First-principles data

YSiNO₂ (Imma)
functional: DFT (PBEsol)
mean electron mass: 0.56 m_e

Rb₂AgAuH₆ (I4/mmm)
functional: hybrid DFT (HSE06)
remark: doubtful: it includes the strain energy of another functional's geometry
energy of formation: -0.11 eV/atom

Cu₂CdGeS₃Se (Cm)
functional: SCAN
calculated band gap: 0.53 eV

NaTaO₂ (P6₃/mmc)
functional: DFT (r2SCAN)
mean electron mass: 1.10 m_e

CoTeBr (P3m1), at the lattice parameters of RhTeBr
functional: vdW-DF2
bulk modulus: 18 GPa

Li2O (Pnma), +0.75% uniaxial strain along [001]
functional: mBJ
calculated band gap: 8.04 eV
experimental value: unstrained Li2O (Fm-3m): band gap = 8.0 eV (single crystal)

lead zirconium oxide (Amm2), uniaxial strain ∥ [001]: +1.5%, transverse dimensions constant
functional: hybrid DFT (HSE06)
calculated smallest direct gap: 4.050 eV
hole mass (harmonic mean over directions): 0.584 m_e
energy relative to the unstrained cell: 1.790 meV/atom
uniaxial stress, positive in tension: 2.551 GPa

vanadium trifluoride (Pm3̄m), magnetic moments in a 90° spiral
functional: DFT (PBEsol)
net moment: 0.00 μB/atom

B₄N₂PSb (R3m)
functional: r²SCAN+rVV10
density: 4.356 g/cm³
mean distance to the nearest neighbour: 1.709 Å
lattice constant a: 2.863 Å
lattice constant c: 36.08 Å
mean distance from the B site to its first shell of neighbours: 1.712 Å

NbRh (Cmmm)
functional: hybrid DFT (HSE06)
remark: doubtful: it includes the strain energy of another functional's geometry
energy of formation: -0.53 eV/atom

Ba2NiAg3Si2 (P3m1)
functional: DFT (r2SCAN)
lattice constant a: 4.400 Å
lattice constant c: 11.38 Å
density: 6.203 g/cm³
mean distance to the nearest neighbour: 2.727 Å
shortest distance from Ag to its first shell of neighbours: 2.596 Å
longest distance from Ag to its first shell of neighbours: 2.772 Å

CuLuTe₂ (R3̄m)
functional: r²SCAN0
calculated smallest direct gap: 3.106 eV

UBi₂O₆ (P3̄m1), ε_biax = +2% in the (0001) plane
functional: DFT (r2SCAN)
mean electron mass: 3.77 m_e

HfNi₂Ru₄Zn (Amm2)
functional: DFT (r2SCAN)
lattice constant a: 4.302 Å
lattice constant b: 5.454 Å
lattice constant c: 9.313 Å
density: 11.63 g/cm³
mean distance to the nearest neighbour: 2.563 Å
shortest distance from Hf to its first shell of neighbours: 2.628 Å

LiZr₃O₆ (Cm)
functional: MACE-MPA-0 (machine-learned potential)
shear modulus (Hill average): 41.67 GPa
Young's modulus (Hill average): 112.5 GPa
Poisson's ratio (Hill average): 0.350
longitudinal speed of sound in a polycrystal: 6.103 km/s
transverse speed of sound in a polycrystal: 2.932 km/s
elastic Debye temperature: 418.5 K

Be₃ZnTe₃S (Imm2), 42% unlike-species pairs, Cm ordering
functional: hybrid DFT (HSE06)
energy of formation: -0.58 eV/atom